Q: What does r2SCAN and HSE06 give for MnGa2SeS3 (P1) (remark: signs depend on the cell's orientation)?
A: The piezoelectric strain coefficient (d11) is -0.5 pC/N, the piezoelectric strain coefficient (d12) is 0.5 pC/N, the piezoelectric strain coefficient (d13) is 0.0 pC/N, the piezoelectric strain coefficient (d14) is 2.4 pC/N, the piezoelectric strain coefficient (d15) is 0.3 pC/N and the piezoelectric strain coefficient (d16) is 0.1 pC/N.

Q: What does DFT (r2SCAN) give for K3Na2LiTeO6 (Cc) (remark: signs depend on the cell's orientation)?
A: The piezoelectric strain coefficient (d31) is -1.1 pC/N, the piezoelectric strain coefficient (d32) is -4.5 pC/N, the piezoelectric strain coefficient (d33) is 8.5 pC/N and the piezoelectric strain coefficient (d35) is -2.8 pC/N.

Task: estimate the DFT (r2SCAN) result for Ga3VO7 (R3m, #160) (remark: signs depend on the cell's orientation).
Answer: piezoelectric strain coefficient (d15) 4.2 pC/N, piezoelectric strain coefficient (d22) 3.4 pC/N, piezoelectric strain coefficient (d31) 1.2 pC/N and piezoelectric strain coefficient (d33) -0.9 pC/N

Task: estimate the r2SCAN+U and HSE06 result for Ta3W(PO4)6 (R3, #146) (remark: signs depend on the cell's orientation).
Answer: piezoelectric strain coefficient (d11) 0.2 pC/N, piezoelectric strain coefficient (d14) 1.0 pC/N, piezoelectric strain coefficient (d15) -0.7 pC/N, piezoelectric strain coefficient (d22) -0.7 pC/N, piezoelectric strain coefficient (d31) -1.1 pC/N and piezoelectric strain coefficient (d33) 1.4 pC/N

Q: What does PBEsol+U give for Eu2GeSe4 (P2_1, #4) (remark: signs depend on the cell's orientation)?
A: The piezoelectric strain coefficient (d14) is 0.2 pC/N, the piezoelectric strain coefficient (d16) is -4.8 pC/N, the piezoelectric strain coefficient (d21) is 2.8 pC/N, the piezoelectric strain coefficient (d22) is -13.6 pC/N, the piezoelectric strain coefficient (d23) is 1.5 pC/N and the piezoelectric strain coefficient (d25) is 4.3 pC/N.

Q: What does DFT (r2SCAN) give for Zn3GeTe2F6 (C2, #5) (remark: signs depend on the cell's orientation)?
A: The piezoelectric strain coefficient (d34) is -0.4 pC/N and the piezoelectric strain coefficient (d36) is 4.1 pC/N.

Q: What does DFT (r2SCAN) give for Cu2HgSiSeS3 (Cm) (remark: signs depend on the cell's orientation)?
A: The piezoelectric strain coefficient (d31) is 1.1 pC/N, the piezoelectric strain coefficient (d32) is 0.4 pC/N, the piezoelectric strain coefficient (d33) is -0.3 pC/N and the piezoelectric strain coefficient (d35) is 0.7 pC/N.

Q: What does DFT (r2SCAN) give for YScV2O8 (I-4m2, #119) (remark: signs depend on the cell's orientation)?
A: The piezoelectric strain coefficient (d15) is -0.1 pC/N and the piezoelectric strain coefficient (d31) is -2.2 pC/N.